Computed values

Crystal & Case & Functional & Remark & E$_m$(Pd_i) along [$\bar{1}$01], interstitial or interstitialcy [eV] & E$_m$(Pd_i) along [1$\bar{2}$1], interstitial or interstitialcy [eV] \\
\hline
Pd diffusion along the coincidence interface of Cu(111) with β-Si3N4(0001) & matched at 9:1 surface cells, rotated by 0°, Si3N4 strained by -0.3% and -0.3% & DFT-PBEsol & the same calculation in r2SCAN missed its lab check; an idealized interface; may depend on the cell's width & 2.55 & 2.55 \\